| Compound | Symmetry | Case | Functional | Remark | Result |
|---|---|---|---|---|---|
| ligand redistribution TaBr₅(g) + SiH₂Cl₂(g) → TaBr₄Cl(g) + SiH₂BrCl(g) | - | - | transition-state theory with Eckart tunneling on ωB97M-V//ωB97X-D3(BJ) | not checked against measurements | log10 of the rate constant in cm³ molecule⁻¹ s⁻¹ (100 °C, high-pressure limit) -24.5; log10 of the rate constant in cm³ molecule⁻¹ s⁻¹ (200 °C, high-pressure limit) -22.5; log10 of the rate constant in cm³ molecule⁻¹ s⁻¹ (300 °C, high-pressure limit) -21.2; log10 of the rate constant in cm³ molecule⁻¹ s⁻¹ (400 °C, high-pressure limit) -20.3 |
| molybdenum | Im-3m | diffusion of interstitial F | r2SCAN+rVV10 on rescaled r2SCAN geometries | not checked against measurements | migration barrier for diffusion in three dimensions (without zero-point energy) 0.20 eV; migration barrier for diffusion in three dimensions (with zero-point energy from r2SCAN) 0.17 eV |
| w-AlN:La with La at 8.33% of cation sites, located in every other (0001) cation plane | - | monodomain state, Al₄₄La₄N₄₈ cell at its equilibrium lattice parameters | GGA-PBEsol | not checked against measurements | elastic constant C11 316 GPa; elastic constant C12 130 GPa; elastic constant C13 103 GPa; elastic constant C33 333 GPa; elastic constant C44 86 GPa |
| aqueous cleavage of the Si-O bond of Si(OH)2-O in the ring Si(OH)2O(SiH2O)3 (a cluster model of SiO2) by HF2⁻ | - | 3 additional explicit water molecules, 1 M etchant, associative mechanism | LC-ωPBE-D3(BJ)/SMD//B3LYP-D4 | this method missed its lab check | Gibbs energy of the reactant complex relative to the separated reactants (25 °C) 15.4 kJ/mol; Gibbs energy of the first transition state relative to the separated reactants (Si-F forms, 25 °C) 49.8 kJ/mol; Gibbs energy of the intermediate relative to the separated reactants (adduct, 25 °C) 34.5 kJ/mol; Gibbs energy of the second transition state relative to the separated reactants (Si-O breaks and H transfer, 25 °C) 42.7 kJ/mol; Gibbs energy of the product complex relative to the separated reactants (25 °C) 22.7 kJ/mol |
| dissociation of adsorbed SiF₃I into adsorbed SiF₂I and an adsorbed F atom on Ni-terminated δ-Ni₂Si(100) (axes b < a < c) | - | - | harmonic transition-state theory on r2SCAN+rVV10//rev-vdW-DF2 | the same calculation in rev-vdW-DF2 missed its lab check on barriers; DFT didn't follow the whole path | log10 of the forward rate constant in s⁻¹ (200 °C) 4.1; log10 of the forward rate constant in s⁻¹ (300 °C) 5.5; log10 of the forward rate constant in s⁻¹ (400 °C) 6.5; log10 of the reaction probability per collision from the gas (300 °C) -2.8 |
| gaseous Mo(SiH3)Cl3 | - | - | PW6B95-D3(BJ)//ωB97X-D3(BJ) | the singlet is spin-contaminated, so the true gap may be twice this | energy of the singlet relative to the triplet 33.3 kJ/mol |
| gas-phase reaction Si(NMe2)3(acac) → Si(NMe2)2(acac) + NMe2 | - | acac: acetylacetonato | ωB97M(2)//PBE0-D3(BJ) | not checked against measurements | bond dissociation enthalpy at 298 K 212.3 kJ/mol |
| surface decomposition of CHNH₂* to CNH₂* + H* on the Si termination of tetragonal-phase WSi₂(112) | - | - | r2SCAN+rVV10//rev-vdW-DF2 | the same calculation in rev-vdW-DF2 missed its lab check; the surface itself rearranges | activation barrier from the adsorbed reactant 1.06 eV |
| Si(100)-(2×1), with one H on each dimer atom | - | etch step H2O2(g) → H2O (near the surface, with no covalent bond to it) + O (on a further Si and a further Si), with the surface's Si-Si parted (the first reaction of H2O2 near the Si-Ge back bond of (*Ge)2(*SiH)SiH; Ge in place of two of the site's Si neighbours), 1.18 nm² cell | HSE06-D3(BJ)//r2SCAN+rVV10 | r2SCAN+rVV10 missed its lab check on barriers; another bond may react more easily | activation barrier (from the adsorbed state) 1.15 eV; transition-state energy (relative to the separated reactants) 0.88 eV; reverse barrier 5.67 eV; overall barrier (largest rise from any state to a later one) 1.15 eV |
| HCl adsorbed on the bare (0001) facet of Co | - | molecular adsorbate, areal density 1.19 nm⁻² | r2SCAN+rVV10 | at best metastable, as a reacted form is lower in r2SCAN+rVV10 | net Bader charge on the adsorbate 0.02 e; work function change on adsorption -0.48 eV; magnitude of the adsorbate's Hirshfeld spin moment 0.02 μB |
| (Mg, Ta)-codoped w-AlN with Mg on 25% and Ta on 12.5% of cation sites | - | (0001) film, 0% biaxial strain, Al₃₀Mg₁₂Ta₆N₄₈ SQS cell, homogeneous polarization switching via the h-BN-like structure | GGA-PBEsol | not checked against measurements | switching barrier 195.8 meV per formula unit; energy of the reversed state relative to the start, with the dopants left in place -0.4 meV per formula unit; spontaneous polarization (half the charge switched along c) 121.0 μC/cm² |
| bare monoclinic HfO2(-111) | - | surface Hf atom (bonded to 6 O, and to Cl of the adsorbate; 1.4 Å below the adsorbate-free surface's top heavy atom; one of 3 alike) beside intact adsorbed TiCl4, coverage 0.76 per nm² | HSE06 ΔSCF on r2SCAN+rVV10 geometries | its lab check passed, but had no case like this; less sure for a transition metal in a compound | core-level Hf 4f7/2 binding-energy shift (relative to the substrate's own line) 0.16 eV |
| amorphous phase of In-Ga-Zn-O with 2:1:2 cation stoichiometry | - | Ga atom (bonded to 5 O; to 4 O without the defect; 3.66 Å from the defect) at an O vacancy (charge +2; the missing O was bonded to 2 In, 1 Ga and 1 Zn; nearest metals Zn at 1.9 Å, Ga at 2.0 Å, In at 2.4 Å, In at 2.6 Å and Ga at 3.3 Å) | r2SCAN meta-GGA | such values missed their lab check; a learned potential made the glass | quadrupole coupling C_Q of ⁷¹Ga -19.4 MHz; field-gradient asymmetry η 0.43 |
| Hf₂Pt₃ | I4/mmm | structure optimized with r2SCAN | r2SCAN+SOC | the lattice has imaginary phonons at 295 K in one or more functionals | ballistic conductance per area (across the (001) plane) 0.390 ×10¹⁵ S/m²; ballistic conductance per area (across the (100) plane) 0.579 ×10¹⁵ S/m²; ballistic conductance per area (across the (110) plane) 0.619 ×10¹⁵ S/m²; ballistic conductance per area (across the (101) plane) 0.575 ×10¹⁵ S/m²; ballistic conductance per area (across the (111) plane) 0.616 ×10¹⁵ S/m² |
| α-quartz silicon dioxide | - | (Fᵢ–Al_Si) defect complex, charge +1, spin 1/2, about C1 symmetry, nucleus: Si with 4 O at 1.60 to 1.62 Å, 3.63 Å from the atom with the most spin | r2SCAN on HSE06 geometries | a lower, rearranged state exists; HSE06, which gave the structure, may spread the hole too far | net spin on the atom (in its Voronoi cell) -0.004 electrons |
| tantalum metal | Im-3m | Y_Ta | r2SCAN + defect scattering theory | - | residual resistivity in the dilute limit 4.23 μΩ cm per at.% |
| splitting of surface-bound C₂H₂ into surface-bound CHC and one hydrogen adatom on the (001) face of beta-Mo₂N terminated by molybdenum and nitrogen | - | - | RPBE//rev-vdW-DF2 | - | activation barrier from the adsorbed reactant 0.37 eV; energy of the transition state relative to the gas-phase reactant -1.54 eV |
| amorphous Ga-Zn-O with Ga:Zn = 1:1 | - | O atom (bonded to 2 Ga and 1 Zn; 2.69 Å from the defect) at an O vacancy holding one H (charge -1; as H on metal; the missing O was bonded to 3 Ga; nearest metals Ga at 1.8 Å, Ga at 1.9 Å, Ga at 2.3 Å, Zn at 3.1 Å and Zn at 3.2 Å) | r2SCAN meta-GGA | not checked against measurements; a learned potential made the glass; metals trap two of the electrons, and in HSE06 such forms are almost never as stable as charge +1; without the cell's charged background, about 0.2 eV higher per unit of positive charge; with the core hole its sign may differ | initial-state O 1s binding-energy shift (relative to its element's mean in the defect-free film) 0.36 eV; initial-state O 1s binding-energy shift (relative to the same atom without the defect) -0.06 eV |
| single oxygen vacancy with an added NH unit near the amorphous SiO₂/amorphous InGaZnO₄ heterointerface | - | 1.3 Å into the a-InGaZnO₄ from interface 1 | HISS | one site in one model; the passivant doesn't stay bonded at the defect; includes a wider rearrangement of the stack; an unsure charge correction; the same calculation in HSE06 missed its lab check | transition level above valence band of amorphous InGaZnO4 (+4/+3) 1.07 eV |
| α-aluminium oxide | - | (N_O–C_O) defect complex, charge 0, spin 1/2, about C1 symmetry, nucleus: Al with 5 O at 1.84 to 2.01 Å and 1 N at 1.92 Å, 2.81 Å from the atom with the most spin | PBEsol on HSE06 geometries | the sign means little, as η is near 1 | quadrupole coupling eQVzz/h of ²⁷Al 4.26 MHz |
| gaseous PdO2 | - | name: palladium dioxide | B2GP-PLYP-D3(BJ)//ωB97X-D3(BJ) | the singlet is spin-contaminated, so the true gap may differ much; a ground state's spin is unsure | electronic energy of the singlet relative to the triplet 0.09 eV |
| amorphous In-Ga-Zn oxide (In:Ga:Zn = 3:1:2) | - | O atom (of a hydroxyl; neighbours In at 2.21 Å (which has 6 O), In at 2.21 Å (5 O), In at 2.21 Å (6 O); H at 0.999 Å; 1.0 Å from the defect) at interstitial H (charge +1; as a hydroxyl; nearest metals Ga at 2.4 Å, In at 2.6 Å, In at 2.6 Å, Zn at 2.7 Å and In at 2.8 Å), 1 eV broadening, energy scale calibrated to ZnO's measured peak | LAK with a full core hole on r2SCAN geometries | not checked against measurements; a learned potential made the glass | peak cross-section of the O K-edge absorption (1st of 2 peaks) 0.69 Mb; peak cross-section of the O K-edge absorption (2nd of 2 peaks) 1.63 Mb |
| low-density a-InGaZnO₄ model with ρ = 4.75 g·cm⁻³ | - | O atom (bonded to 3 Ga at 1.85 to 1.91 Å), defect-free, melt-quenched sample 5 | HSE06 on r2SCAN geometries | such values missed their lab check; a learned potential made the glass | quadrupole coupling C_Q of ¹⁷O 2.65 MHz |
| reaction hfac* + O* → CF3C(O)CC(CF3)O* + OH* on Rh(211) | - | hfac: hexafluoroacetylacetonate | harmonic transition-state theory on r2SCAN+rVV10//rev-vdW-DF2 | the same calculation in rev-vdW-DF2 missed its lab check on barriers; the barrier may be too low, as DFT didn't follow the whole path; the slab's lower magnetic state isn't used | log10 of the forward rate constant in s⁻¹ (200 °C, per site at unit coverages) -1.7; log10 of the forward rate constant in s⁻¹ (300 °C, per site at unit coverages) 1.0; log10 of the forward rate constant in s⁻¹ (400 °C, per site at unit coverages) 2.9; log10 of the backward rate constant in s⁻¹ (300 °C, per site at unit coverages) 1.4 |
| solid Al2(NHtBu)2Cl4 | - | hypothetical molecular crystal, P21/c, primitive cell containing 2 f.u., structure prototype: the Ga analog | r2SCAN+rVV10//rev-vdW-DF2 | the same calculation in rev-vdW-DF2 missed its lab check on differences between like compounds; melting and decomposition are ignored; a very soft mode may overstate the entropy and pressure | log10 of the vapor pressure in Pa (25 °C) -3.7; log10 of the vapor pressure in Pa (100 °C) 0.4; log10 of the vapor pressure in Pa (150 °C) 2.3; log10 of the vapor pressure in Pa (200 °C) 3.8; sublimation temperature at a vapor pressure of 1 Torr 417 K |
| aqueous reaction H3PO4 + Ti(OH)3(OSi(OH)3) → Si(OH)3(OP(O)(OH)2) + Ti(OH)4 | - | un-ionized molecules at 1 M in pure water, without explicit solvation | r2SCAN-D4/SMD//B3LYP-D4 | checked against only a few measurements | Gibbs energy of reaction at 25 °C 12.1 kJ/mol |
| clean Ru(0001) | - | reaction C6H13S* → C6H13* + S* at a full inhibitor layer of hexanethiol (bound by HexSH → C6H13S* + ½ H2; 5.7 per nm²), 1.57 nm² of surface per supercell | transition-state theory on r2SCAN+rVV10 | this method missed its lab check on layers' densities and losses; the products may lie far above their lowest places | log10 of the reverse rate constant in s⁻¹ (250 °C) 10.2 |
| ZrCl₄ adsorbate on a hydroxylated Y₂O₃(111) surface (bixbyite structure) with a bridging OH coverage of 3.1 per nm² | - | coverage 0.52 per nm², reacted: split into ZrCl3 (on O and Y) and Cl (on Y), 1 Zr-Cl bond opened | RPBE-D3//r2SCAN+rVV10 | not checked against measurements; other products may be lower | reactive adsorption energy from the gas (negative if exothermic) -4.27 eV |
| dissociative ionization of gas-phase WSCl₂ by electron impact to give WCl₂⁺ + S + 2e⁻ | - | - | CCSD(T)//ωB97X-D3(BJ) | not checked against measurements; a ground state's spin is unsure | thermochemical threshold energy at 0 K 13.54 eV |
| CuAl | C2/m | V_Cu, Cu site, Wyckoff position 4i, nearest neighbor Al at 2.49 Å, β = 125° | r2SCAN meta-GGA | - | relaxation volume (240-site supercell) -4.2 Å³; distance from the vacant site to the nearest Al atom 2.38 Å |
| aluminium | Fm-3m | under (001)[100] shear, all other stress components relaxed | RPBE | not checked against measurements; in r2SCAN an instability sets in before the peak | engineering shear strain at the peak stress 17.5 % |
| single Pt atom adsorbed on the bare Ta-terminated θ-TaN(0001) surface | - | - | rev-vdW-DF2 | the same calculation in r2SCAN+rVV10 missed its lab check on metal adatoms | adsorption energy from the free atom (negative if bound) -7.364 eV |